Compound	Space group	System	Functional	Remark	Result
cubic carbon	Fd-3m	B interstitial (B_i), charge state +1	DFT-r2SCAN	such values missed their lab check	initial-state C 1s binding-energy shift from the perfect crystal (one atom 1.3 Å from the defect's centre) 0.68 eV; initial-state C 1s binding-energy shift from the perfect crystal (mean over 2 atoms 1.5 Å from the defect's centre) 0.29 eV; initial-state C 1s binding-energy shift from the perfect crystal (mean over 4 atoms 2.2 Å from the defect's centre, the lower in value of 2 sorts there) 0.96 eV; initial-state C 1s binding-energy shift from the perfect crystal (mean over 2 atoms 2.2 Å from the defect's centre, the higher in value of 2 sorts there) 1.33 eV; initial-state C 1s binding-energy shift from the perfect crystal (mean over 2 atoms 2.4 Å from the defect's centre) 0.81 eV; initial-state C 1s binding-energy shift from the perfect crystal (mean over 2 atoms 2.6 Å from the defect's centre, the lower in value of 2 sorts there) 0.94 eV
4H-carborundum	P63mc	P at the C position next to a C-site vacancy (P_C–V_C), 4H structure, charge state -1, at the carbon site coordinated by 4 silicon atoms at 1.88 to 1.90 Å	DFT-r2SCAN	such values missed their lab check	initial-state C 1s binding-energy shift from the perfect crystal (one atom 3.3 Å from the defect's centre, the lower in value of 2 sorts there) -0.16 eV; initial-state C 1s binding-energy shift from the perfect crystal (one atom 3.3 Å from the defect's centre, the higher in value of 2 sorts there) -0.03 eV